We ran RPBE//rev-vdW-DF2 on the reaction Rh(EtCp)(cod)* → Rh(cod)* + (EtCp)* on Rh(211) precovered with 7.3 CO per nm² (1.78 nm² cell, cod: 1,5-cyclooctadiene) and found that its energy of the transition state relative to the gas-phase reactant is 3.20 eV.

When the MoSi₂(112) surface reaction MoOCl₄* → MoCl₄* + O* (tetragonal structure, Si-terminated slab, 16.9 at./nm² of preadsorbed Si) (in-plane cell area 1.24 nm²) is calculated with optB88-vdW//rev-vdW-DF2 (remark: the same calculation in rev-vdW-DF2 missed its lab check on clean surfaces' barriers; the layer has a lower arrangement that the search missed; the surface itself rearranges; counts from the reactant's rearranged layer; only an estimate, as no saddle converged), the energy of the transition state relative to the gas-phase reactant is -2.74 eV.

When the formation of IrCl(CO)₂* and CO* from IrCl(CO)₃* on iridium (111) precovered with CH₃ at an areal density of 5.8 × 10¹⁴ cm⁻² (in-plane cell area 1.03 nm²) is calculated with rev-vdW-DF2 (remark: this method missed its lab check on clean surfaces' barriers; the saddle has no imaginary mode on a rigid slab; the layer rearranges into a higher form than its reference, and a lower one may exist), the energy of the transition state relative to the gas-phase reactant is -1.96 eV and the energy of the transition state less that on the clean surface, both relative to the gas is 1.35 eV.

We ran rev-vdW-DF2 on the reaction Ru(acac)2(CO)2* → Ru(CH3C(O)CC(CH3)O)(acac)(CO)2* + H* on Al-terminated RuAl(100) precovered with 14.9 Al per nm² (1.61 nm² cell, acac: acetylacetonate) (remark: this method missed its lab check on clean surfaces' barriers; the layer is metastable) and found that its energy of the transition state relative to the gas-phase reactant is 0.07 eV.

When the surface reaction AlCl₃(ads) → AlCl₂(ads) + Cl(ads) on Al/Ir-terminated IrAl(110) with 15.6 Ir adatoms per nm² (in-plane cell area 1.02 nm²) is calculated with optB88-vdW//rev-vdW-DF2 (remark: the same calculation in rev-vdW-DF2 missed its lab check on clean surfaces' barriers), the energy of the transition state relative to the gas-phase reactant is -2.01 eV.

When the reaction N2H4* → 2 NH2* on Ru(0001) precovered with 2.0 tmm per nm² (1.02 nm² cell, tmm: trimethylenemethane) is calculated with optB88-vdW//rev-vdW-DF2 (remark: the same calculation in rev-vdW-DF2 missed its lab check on clean surfaces' barriers; any barrier to entering the layer is left out), the energy of the transition state relative to the gas-phase reactant is -1.05 eV.

When the reaction SiH3N(CH3)2* → N(CH3)2* + SiH3* on Si-terminated MnP-type RhSi(011) (axes b < a < c) precovered with 20.2 Rh per nm² (in-plane cell area 1.58 nm²) is calculated with r2SCAN+rVV10//rev-vdW-DF2 (remark: the same calculation in rev-vdW-DF2 missed its lab check on clean surfaces' barriers; the path may rise further; only an estimate, as no saddle converged; a reactant or product has no intact minimum; further bonds break past the saddle), the energy of the transition state relative to the gas-phase reactant is -0.65 eV.

We ran r2SCAN+rVV10//rev-vdW-DF2 on SiH₂Cl₂* scission to SiHCl₂* + H* on Si-terminated PtSi (011) (axis convention b < a < c) precovered by 5.1 F nm⁻² (in-plane cell area 1.58 nm²) (remark: the same calculation in rev-vdW-DF2 missed its lab check on clean surfaces' barriers; any barrier to entering the layer is left out) and found that its energy of the transition state relative to the gas-phase reactant is 0.04 eV.